Calculated properties

freestanding ZrO2 membrane with (010) faces and 6 cation layers, derived from the polar oIII polymorph (Pca2_1), c as the polar axis, uptake of 1 NH3 per surface in a 27 Å² cell; PBEsol on r²SCAN+rVV10 geometries (remark: not checked against measurements; the bare film is only metastable); E_ads per NH3 on the clean slab (negative if exothermic): -1.422 eV
cuprite (cuprous oxide), defect pair of an O vacancy and Mg substituting for Cu (V_{O}–Mg_{Cu}), charge -1, atom: Mg with 4 O at 1.90 to 2.06 Å, part of the defect; r²SCAN; ground-state q_Bader(Mg): 1.66 e
the aqueous cleavage of the Si-O bond of Si(OH)3-OSiH3 (a cluster model of SiO2) by H3PO4, 1 further explicit water, etchant at 1 mol/L, associative path; r²SCAN-D4/SMD//B3LYP-D4 (remark: this method missed its lab check); complexation free energy at 25 °C (reactant complex minus separated reactants): 9.1 kJ/mol; activation free energy from the separated reactants to the first transition state (Si–O bond formation) at 25 °C: 39.2 kJ/mol; free energy of intermediate 1 (adduct) at 25 °C with respect to the separated reactants: 34.8 kJ/mol; relative Gibbs energy of TS2 (hydrogen transfer, 25 °C, separated reactants as zero): 65.1 kJ/mol; ΔG(IM2) relative to isolated reactants (adduct, T = 25 °C): 55.4 kJ/mol; TS3 free energy vs. free reactants (Si-O bond rupture, 25 °C): 61.5 kJ/mol
CdCl2-on-HfSe2 parallel bilayer in the intermediate stacking midway between AbC AbC and AbC BcA, stacking sequence read from the bottom up, capital letters denote anions, lattice-matched by strain; HSE06-D3(BJ) on r²SCAN+rVV10 geometries (remark: not checked against measurements); out-of-plane potential difference (top minus bottom, in vacuum): 43.8 mV
indium zinc oxide (amorphous, 1 In per 3 Zn), Zn atom (bonded to 4 O; 3.40 Å from the defect) at an O vacancy holding one H (charge -1; as H on metal; the missing O was bonded to 1 In and 3 Zn; nearest metals Zn at 1.5 Å, Zn at 1.9 Å, In at 2.2 Å, Zn at 2.7 Å and Zn at 2.9 Å); r²SCAN (remark: such values missed their lab check; a learned potential made the glass; it may ionize in a larger cell; metals trap two of the electrons, and in HSE06 such forms are almost never as stable as charge +1); ⁶⁷Zn quadrupole coupling constant (C_Q): -15.7 MHz; ηQ: 0.52
second TS of Si-O bond breaking in the low-k organosilicate model cluster Si(CH3)F2-OSiH3 by OH⁻ in aqueous solution, 3 further explicit waters, etchant at 1 mol/L, associative path; at this point: Si-O breaks; ωB97M-V/SMD//B3LYP-D4; Wiberg index of the scissile Si–O bond to the leaving group: 0.10; net atomic charge of the silicon centre from intrinsic atomic orbitals: 1.92 e; IAO charge on the leaving O: -1.04 e
ferroelectric lithium tantalate (R3c), Ni substituting for Li (Ni_{Li}); HSE (remark: less sure for a partly filled d or f shell; the host's gap is unsure; this method missed its lab check); charge-state transition level (0/+1) referenced to the VBM: 4.88 eV; charge-state transition level (0/+1) under the CBM: 0.55 eV; charge-state transition level (-1/0) referenced to the VBM: 5.26 eV; charge-state transition level (-1/0) under the CBM: 0.16 eV
H interstitial near the amorphous SiO2/monolayer MoS2 interface, 5.1 Å from interface 2 in a-SiO2, bonded to 1 O for q = +1 and to 1 Si for q = -1; HSE06+D3(BJ) (remark: one site in one model; one charge is only metastable; its depth differs with its charge; this method missed its lab check; includes rebonding); configuration coordinate displacement ΔQ for the +1/0 transition: 6.4 amu^½ Å
amorphous mixed oxide of indium, gallium and zinc in the atomic proportions 4:1:1, In atom (bonded to 5 O and 1 H; to 6 O without the defect; 2.09 Å from the defect) at an O vacancy holding one H (charge +1; as H on metal; the missing O was bonded to 2 In, 1 Ga and 1 Zn; nearest metals Ga at 1.9 Å, In at 2.3 Å, Zn at 2.5 Å, In at 2.7 Å and In at 3.9 Å); r²SCAN (remark: not checked against measurements; a learned potential made the glass; without the cell's charged background, about 0.2 eV higher per unit of positive charge; with the core hole its sign may differ); ΔEB(In 1s, initial state) with respect to the pristine-film In average: 0.81 eV; In 1s binding energy shift in the initial-state approximation, relative to the same atom without the defect: 0.38 eV
AlN (aluminum nitride), defect pair of interstitial N and B substituting for Al (N_{i}–B_{Al}), charge +2, Cs symmetry, local vibrational mode: the 4th highest of 5; r²SCAN (remark: may lie within the host's longitudinal optical band); harmonic frequency: 919 cm^-1
α-alumina, S substituting for O (S_{O}), charge +1, spin 1/2, about C2 symmetry, nucleus: O with 4 Al at 1.84 to 2.06 Å, 2.74 Å from the atom with the most spin, mean of 2 alike; HSE (remark: this charge is never the stable one); ¹⁷O principal hyperfine coupling constant (smallest in magnitude): -0.82 MHz; ¹⁷O A-tensor eigenvalue of intermediate magnitude: -1.00 MHz; largest-magnitude principal value of the ¹⁷O hyperfine tensor: -7.91 MHz; core-polarization contribution to the ¹⁷O isotropic hyperfine coupling constant: 1.55 MHz
aqueous oxidation of the Si-H bond of Si-H on the dimer of a nine-atom cage cut from Si(100) and capped with H (a cluster model of silicon) by peracetic acid with HF, 3 extra waters included explicitly, relative to the preassociated etchant at 1 M, single-step oxidation path; ωB97M-V/C-PCM//B3LYP-D4 (remark: this method missed its lab check); activation free energy at 25 °C (largest rise from the reactants or any earlier minimum): 141.1 kJ/mol; log10 k (Eyring, per bond, k in s⁻¹, 25 °C, 1 M preassociated etchant): -11.9
reaction Co(CH3N(CH2)CH2CH2N(CH3)CH3)* → Co* + CH3N(CH2)CH2CH2N(CH3)CH3* on Al/Co-terminated CoAl(110) precovered with 2.2 I per nm², surface cell area 0.91 nm²; harmonic transition-state theory on rev-vdW-DF2 (remark: this method missed its lab check on clean surfaces' barriers; the barrier may be too high, as the path starts above the reactants' lowest state; only an estimate, as no saddle converged); log10 of the rate constant of the forward reaction in s⁻¹ at 200 °C: -3.5; log10 of the rate constant of the forward reaction in s⁻¹ at 300 °C: -0.6; log10 of the rate constant of the forward reaction in s⁻¹ at 400 °C: 1.4; log10 of the reverse rate coefficient in s⁻¹ per surface site at 300 °C, for unit coverages of the reacting species: 2.5
free-standing GeO2(100) thin film (rutile, P42/mnm, 6 cation layers), (2×2) surface cell of 51 Å², 3 H2O adsorbed per side; r²SCAN+rVV10 (remark: this method missed its lab check); specific surface energy (mean of both faces, relative to the crystal and free H2O at 0 K): 0.22 J m⁻²; E_ads per H2O on the clean slab (negative if exothermic): -1.318 eV
rhombohedral YOF (R-3m), Cr on Y's site; DD-RSH-CAM (remark: the carriers may be the host's own; a charge may not be stable; this method missed its lab check); upper limit of the stable charge-state range: 3 e; lowest charge state that is stable: -3 e
V_Ga close to the coherent Al0.25Ga0.75N/GaN(0001) heterointerface, Al0.25Ga0.75N strained to GaN, Al0.25Ga0.75N side of interface 2, which is the N-polar (000-1) face of GaN, 6.1 Å in, 4 N nearest neighbours; HSE (remark: one site in one model; this method missed its lab check); vertical charge transition level above the GaN VBM (charge -2 → -3): 2.81 eV; ionic relaxation energy in charge state -3 after a vertical transition from charge state -2: 0.73 eV; vertical charge transition level above the GaN VBM (charge -3 → -2): 1.52 eV; ionic relaxation energy in charge state -2 after a vertical transition from charge state -3: 0.56 eV; configuration coordinate displacement ΔQ for the -2/-3 transition: 1.6 amu^½ Å